First-principles data

With r2SCAN, we obtain for the (011) surface of Co2CuGe2 (Pmma) a WF of 4.76 eV. Calculations on orthorhombic aluminum vanadium oxide (Al$_{2}$VO$_{5}$) (Cmcm, no. 63) with HSE06 yield a volume of 10.0 Å^3/atom.